First-principles data

compound  space group  system  functional  remark  thin-film resistivity at 295 K and 5 nm thickness [μΩ·cm]  thin-film resistivity at 295 K and 10 nm thickness [μΩ·cm]  thin-film resistivity at 295 K and 20 nm thickness [μΩ·cm]
rhenium carbide (Re₂C)  P6₃/mmc  (10-10) top surface, current in that plane and perpendicular to [-12-10], single crystal with fully diffuse surfaces  r²SCAN + a Boltzmann size-effect model  not checked against measurements; its bulk resistivity comes from a calculation that missed its lab check  7.09  5.78  5.06